Na2Ca3Si3O10 in No. 15 / r2SCAN / rms displacement of Si along the a axis at 298 K 0.073 Å / rms vibrational amplitude of Si in the b direction at 298 K 0.067 Å / u_rms,∥c(Si, 298 K) 0.074 Å / rms displacement of O along the a axis at 298 K 0.096 Å / rms vibrational amplitude of O in the b direction at 298 K 0.085 Å / u_rms,∥c(O, 298 K) 0.093 Å
Ag3InF6 (silver indium fluoride) in No. 167 / r2SCAN / strongest infrared line wavenumber 415 cm^-1 / intensity of the strongest IR band 322 km/mol / IR intensity summed over all modes 1761 km/mol / maximum polar-mode LO frequency ωLO 468 cm^-1
BaLa2Se4 (barium lanthanum selenide) in No. 63, for T = 300 K / r²SCAN+rVV10 / 100 × F_cubic/F_harmonic at classical thermal displacements 20 / four-phonon percentage of the total scattering rate of heat-carrying phonons 22 / percentage of lattice thermal conductivity from wave-like tunnelling 13
Ba2CuF6 (barium copper fluoride) in No. 64 / r2SCAN / thermal pressure coefficient along the a axis at 300 K 3.6 MPa/K / thermal pressure slope ∂Pth/∂T along b at 300 K 5.1 MPa/K / c-axis thermal pressure coefficient at 300 K 4.7 MPa/K
Li6AsS5I in No. 9 / r2SCAN / elastic stiffness constant C46 -1.0 GPa
1T-RhTe2 in P-3m1 / r²SCAN+rVV10 / upper limit of the phonon spectrum 198 cm^-1 / average phonon wavenumber 128 cm^-1 / first-moment Debye temperature 245 K / widest phononic band gap 11 cm^-1 / energy of zero-point lattice vibrations 23.8 meV atom⁻¹ / heat capacity per unit mass at constant volume and 298 K 0.202 J/g·K
CaPd(BO3)2 in No. 148, CB electrons / HSE06 + spin-orbit coupling / Seebeck coefficient (1e+18 cm⁻³ doping, 300 K) -750 uV/K / Seebeck coefficient (1e+19 cm⁻³ doping, 300 K) -551 uV/K / Seebeck coefficient (1e+20 cm⁻³ doping, 300 K) -354 uV/K / Seebeck coefficient (1e+21 cm⁻³ doping, 300 K) -165 uV/K
Cu2MgSiTeSe3 in No. 8, holes in the valence band / HSE06 + spin-orbit coupling / Seebeck coefficient (1e+18 cm⁻³ doping, 600 K) 614 uV/K / Seebeck coefficient (1e+19 cm⁻³ doping, 600 K) 419 uV/K / Seebeck coefficient (1e+20 cm⁻³ doping, 600 K) 245 uV/K / Seebeck coefficient (1e+21 cm⁻³ doping, 600 K) 118 uV/K